DFT results

crystal; case; functional; remark; ground-state IAO charge of Si [e]
SiO2 on Si(001) under 1.5% biaxial compression; "Si atom (bonded to 1 O at 1.63 Å and 2 Si at 2.31 Å; 0.0 Å from the defect's centre; 0.8 Å into the Si from the interface) at a Si dangling bond (backed by two Si and one O) (charge 0; spin moment 1 μB; 0.8 Å into the Si from the interface) in a stack"; HSE06 hybrid DFT; one small model of the interface; 0.55